Simulation summary

We ran HSEsol on CaNbO4 [P-1] and found that its magnetic moment is 0.0 Bohr magnetons per atom.

When arsenopyrite-type FeAsTe is calculated with r2SCAN+rVV10, the formation energy from the elements is -0.2 eV/atom.